First-principles data

Q: What does r²SCAN give for a (100) slab of Ni3P2 (C2/m) (top layer a half-occupied layer of Ni, then P)?
A: The perpendicular relaxation of the outermost nickel atoms away from the slab's central plane is -0.95 Å.

Task: estimate the HSE result for the (130) surface of SrSnSiO5 (C2/c) (ending in 2 O over O, from the bulk band edges).
Answer: EA 2.80 eV

Q: What does r2SCAN with HSE06 band edges give for interstitial O in MgSO4 (Cmcm)?
A: The donor level (+/0) above E_v is 1.36 eV, the donor level (+/0) below E_c is 6.43 eV, the transition level (0/2-) above E_v is 4.31 eV and the transition level (0/2-) below E_c is 3.48 eV.

Task: estimate the r2SCAN with HSE06 band edges result for the O self-interstitial (O(i)) in Lu3B5O12 (Pmna) (in the growth that favours it most).
Answer: formation energy with the Fermi level at midgap 3.31 eV

Q: What does r2SCAN+rVV10 with HSE06 band edges give for P replacing S (P(S)) in beta-gallium(II) sulfide (P6_3/mmc) (in the growth that favours it most)?
A: The E_form at the VBM (q = +1) is 2.18 eV, the E_form at the VBM (q = 0) is 1.50 eV and the E_form at the VBM (q = -1) is 2.03 eV.

Q: What does r2SCAN+rVV10 give for a (21-31) slab of Li(O2)4 (R-3m) (top layer 2 O, then 2 O)?
A: The workfunction is 4.87 eV.

Q: What does HSE give for a randomly mixed alloy of MoS1.771Se0.229 (R3m)?
A: The computed band-gap energy (incl. SOC) is 1.43 eV, the computed minimum direct band gap over the sampled k-points is 2.11 eV and the computed bowing constant of the band gap is -0.08 eV.

Task: estimate the r2SCAN with HSE06 band edges result for Al on Ca's site in Ca4Al6O13 (I-43m) (in the growth that favours it most).
Answer: E_form at the VBM (q = +1) -3.06 eV